formula	space group	theory	result
monoclinic NaGaNpO5	C2/c	r²SCAN	net magnetic moment 0.00 μB/atom
tetragonal TiV4Si3	I4/mcm	r²SCAN	electrons per atom (filled shells, Ti 3d) 3.1; band centre from the Fermi level (filled shells, Ti 3d) -1.78 eV; electrons per atom (filled shells, V 3d) 4.0; band centre from the Fermi level (filled shells, V 3d) -1.81 eV; electrons per atom (filled shells, Si 3p) 3.1; band centre from the Fermi level (filled shells, Si 3p) -3.69 eV
monoclinic Fe6Zn2CN	C2/m	r²SCAN	electrons per atom (filled shells, Fe 3d) 6.7; band centre from the Fermi level (filled shells, Fe 3d) -2.99 eV; electrons per atom (filled shells, Zn 3d) 10; band centre from the Fermi level (filled shells, Zn 3d) -7.44 eV; electrons per atom (filled shells, C 2p) 3.7; band centre from the Fermi level (filled shells, C 2p) -5.43 eV
YAm4N5	I4/m	r²SCAN	sizes of spin moments (with spin-orbit coupling, Am) 5.33 μB; sizes of spin moments (with spin-orbit coupling, N) 0.27 μB; net spin moment (with spin-orbit coupling) 23.33 μB per formula unit
cubic CuBC4N4	P-43m	r2SCAN shifted to the HSE06 gap	onset of direct absorption at 10 per μm 4.99 eV; direct absorption at 589 nm 0.00 per μm; efficiency of an ideal solar cell 0.5 μm thick by direct absorption 0.0 %
C8H16N6O6S2	P-1	r2SCAN+rVV10	electron mass (at 4° from b) 2.6 m_e; electron mass (at 13° from [101]) 31 m_e; electron mass (along [10−1]) 43 m_e
monoclinic ordered Na0.5Li0.5GeBr3	C2/c	r2SCAN+rVV10	quadrupole coupling size (Li) 0.050 MHz; highest NQR line (Li) 0.027 MHz; field gradient Vzz (Ge) -5.00 ×10²¹ V/m²; field gradient's asymmetry (Ge) 0.43; quadrupole coupling size (Ge) 23.7 MHz; highest NQR line (Ge) 3.89 MHz
orthorhombic ZrSn3F10	Cmcm	r2SCAN shifted to the HSE06 gap	refractive index at 589 nm (along a) 1.81; refractive index at 589 nm (along b) 1.81; refractive index at 589 nm (along c) 1.86